Calculated properties

Compound & Space group & Functional & Atomization energy per atom with SOC [eV/atom] \\
\hline
Ca2MnWN4 & Pmn21 & r2SCAN & 5.30 \\
monoclinic Pt2MgLi2O6 & C2/m & r2SCAN & 4.46 \\